Computed values

* MgMoN2 [P63/mmc, #194], Hf_Mo, 12.5% Hf: HSE06 theoretical widest DOS gap near the Fermi level E_F 0.357 eV, theoretical HOMO-LUMO energy gap ΔE_HL 0.000 eV
* MgNbCo2, (110) slab, about 11 Å thick, with Ga for the outermost Mg: LDA DOS near E_F (about ±0.2 eV) 0.902 states/eV per atom, largest local magnetic moment (spin contribution) 0.000 μ_B
* Co2AgCu [I4/mmm]: EAM (force field) (remark: doubtful: it relaxed to a cell whose proportions differ from the given one's by over 8%) lowest zone-centre optic mode frequency (negative when imaginary) 130.9 cm⁻¹
* Cu2Al3 [P-3m1], Be substituting for Cu, 1 in 12: PBEsol DOS near E_F (about ±0.4 eV) 0.282 states/eV per atom
* Ra2TeH2 [I4/mmm, #139], (101) slab, 4.2 Å film: PBEsol E_surf 0.5 J/m2
* Mg3MnO4 [I4/mmm, #139], (100) slab, 8.5 Å film: PBEsol (remark: not the ground state) ionisation energy 2.0 eV
* orthorhombic molybdenum hemicarbide, (110) slab, 3.7 Å film: HISS DOS near E_F (about ±0.2 eV) 0.495 states/eV per atom
* AgNCO [P21/m, #11], Cr_Ag, 1 in 8: DD-r²SCANH theoretical widest DOS gap near the Fermi level E_F 3.451 eV, theoretical HOMO-LUMO energy gap ΔE_HL 3.451 eV, total spin moment per cell 5 μ_B, largest local magnetic moment (spin contribution) 3.731 μ_B
* Mo2S2SeTe, sheet: HISS (remark: doubtful) E_vac − E_CBM 3.5 eV
* In6AlSb7 [Cm, #8], Pb_In (site 4 of 6), 1 in 18: BEEF-vdW theoretical HOMO-LUMO energy gap ΔE_HL 0.000 eV
* tetragonal Pt3Al [P4/mbm, #127], Sn_Al, 1 in 8: r2SCAN DOS near E_F (about ±0.4 eV) 0.491 states/eV per atom
* SrLa2Bi9 [P4/mmm, #123], neutral La_i, 24-atom cell: vdW-DF2 (remark: doubtful) DOS near E_F (about ±0.4 eV) 0.489 states/eV per atom
* Cu2ZnGeTe4 [I-42m], Pt substituting for Zn, 1 in 4: MACE-MPA-0+D3(BJ) (machine-learned potential) ΔE_sub 0.7 eV
* Pd5In2Ge [Pbam], Zn substituting for In, 1 in 8: HSE06 DOS near E_F (about ±0.4 eV) 0.288 states/eV per atom
* ordered Ba0.75Ca0.25F2 [I4/mmm, #139], neutral V_Ba (site 1 of 2), 24-atom cell: WC total spin moment per cell 2 μ_B, largest local magnetic moment (spin contribution) 0.155 μ_B
* Nb2IrS6 [C2/m, #12], ultrathin sheet, 1 layer: rev-vdW-DF2 formation energy from the elements -0.9 eV/atom
* Zr2N2Se [P63/mmc, #194], Si_N, 1 in 16: PET-OMat-S (machine-learned potential) ΔE_sub 6.0 eV
* CuGeSiP3, (010) film, about 8 Å thick (on the ordered crystal's own axes): PBEsol theoretical band gap E_g 0.0 eV
* ZrIr5P [P4/mmm, #123], Hf_Zr, 1 in 4: r2SCAN lattice parameter a 3.954 angstrom, length of lattice vector c 6.716 angstrom, avg. dopant–NN distance (12 neighbors) 2.791 angstrom, change in average atomic volume -0.148 %
* La4PtZn3 [P4/mmm, #123]: r²SCAN+rVV10 DOS near E_F (about ±0.4 eV) 0.825 states/eV per atom
* IrO2 (iridium dioxide) [P42/mnm, #136], Re_Ir, 1 in 8: HSE06 DOS near E_F (about ±0.4 eV) 0.124 states/eV per atom, largest local magnetic moment (spin contribution) 0.849 μ_B
* Pb3CdSnTe5 [Cm], (010) surface, 6.7 Å film: PBEsol ionisation energy 4.6 eV
* InSbSe2 [R-3m, #166]: PET-OMAD-S (machine-learned potential) (remark: without LO-TO splitting) top zone-centre optical mode 158 cm⁻¹
* Zr2Fe3Ge [P63/mmc, #194], neutral Zr_Fe, 36-atom cell: HSE06 DOS near E_F (about ±0.4 eV) 0.480 states/eV per atom, spin polarisation near the Fermi level -20.66 %, total spin moment per cell 28.56 μ_B, largest local magnetic moment (spin contribution) 2.877 μ_B
* full-Heusler MnCo2Al, (110) slab, 8.0 Å film: HSE06 DOS near E_F (about ±0.2 eV) 0.231 states/eV per atom, spin polarisation near the Fermi level 30.96 %, largest local magnetic moment (spin contribution) 3.906 μ_B
* V3WCo4Ge4 [Pm, #6]: MACE-MPA-0 (machine-learned potential) G_VRH 53.55 GPa, VRH-averaged elastic modulus E 147.9 GPa, frequency of the highest optical mode at Γ in the computed cell 294.0 cm⁻¹, formation energy referenced to the Pnma phases of VCoGe and WCoGe 0.020 meV atom⁻¹, ν_H 0.381, polycrystalline longitudinal sound velocity 5.503 km/s
* Y2Pd2In [P4/mbm], (100) surface, 15.3 Å film: r²SCAN-L work function 3.2 eV
* cinnabar cadmium(II) telluride, Ni_Cd, 8.33% Ni: PBEsol lattice parameter a 4.493 angstrom, length of lattice vector c 10.08 angstrom, avg. dopant–NN distance (4 neighbors) 2.530 angstrom, change in average atomic volume -3.334 %
* Ti4SnPN2 [P-6m2, #187]: r2SCAN formation energy from the elements -1.4 eV/atom
* Fe10CoPd [C2/m]: r²SCAN+rVV10 formation energy from the elements -0.1 eV/atom
* YSc3Al4O12 [Pm, #6]: HSE06 theoretical band gap E_g 6.5 eV
* Mg6Pt5Ag [P2/m, #10], (001) slab, 20.5 Å film: BLYP work function 3.5 eV